{"compound": "pristine wurtzite ZnO(101̄0)", "system": "surface Zn atom (bonded to 3 O, and to C of the adsorbate; 0.2 Å above the adsorbate-free surface's top heavy atom) beside the adsorbed product of the step AlMe3 → AlMe2* + Me*, coverage 0.75 × 10¹⁴ cm⁻²", "method": "PBEsol ΔSCF on r2SCAN+rVV10 geometries", "remark": "its lab check passed, but had no case like this; the product may have lower forms", "Zn 2p3/2 binding energy shift relative to the substrate peak [eV]": -0.07}